Calculated properties

LAK on r2SCAN geometries run on glassy Ga2O3, H atom (neighbours Ga at 1.58 Å (which has 2 O), Ga at 1.90 Å (4 O); nearest O at 2.23 and 2.49 Å) at an O vacancy with one H 2.3 Å away (charge -1; as H on metal; the missing O was bonded to 3 Ga; the metals nearest to the vacant site are Ga at 1.0 Å, Ga at 1.7 Å, Ga at 3.0 Å, Ga at 3.5 Å and Ga at 3.6 Å) (remark: such values missed their lab check, which had only other elements; a learned potential made the glass; metals trap two of the electrons; includes a lasting rearrangement of the glass) finished: ²H quadrupolar coupling constant (C_Q) = 0.095 MHz, electric-field-gradient (EFG) asymmetry η = 0.13
rev-vdW-DF2 run on CH3CCH adsorbate on NiAl(100), Al-terminated (remark: this method missed its lab check) finished: adsorption energy (negative values indicate binding) = -2.89 eV, formation energy relative to CH4(g) and H2(g) = 1.95 eV
DFT-PBEsol run on Ta_1 on Ir(110) (remark: the same calculation in r2SCAN+rVV10 missed its lab check on metal adatoms) finished: adsorption energy relative to the free atom (negative = bound) = -9.884 eV
harmonic transition-state theory on optB88-vdW//rev-vdW-DF2 run on H transfer to the surface (SiH4* → SiH3* + H*) on the Si-terminated CoSi2(111) slab with a preadsorbed Co layer of 5.4 atoms nm⁻², supercell area of 1.12 nm² (remark: the same calculation in rev-vdW-DF2 missed its lab check on clean surfaces' barriers; an adsorbed state may be short-lived; it may split as it lands; no saddle was found on the path) finished: log₁₀ of the forward rate constant k_f (s⁻¹) at 200 °C = 11.8, log₁₀ of the forward rate constant k_f (s⁻¹) at 300 °C = 12.2, log₁₀ of the forward rate constant k_f (s⁻¹) at 400 °C = 12.4